Calculated properties

r²SCAN gives the CsCl-type RuAl Σ3 (111)[1-10] symmetric tilt boundary with W replacing Ru (1.62 solute atoms per nm²) (remark: not checked against measurements) a segregation energy at the most favourable site relative to the corresponding bulk RuAl site, negative if bound of -0.80 eV.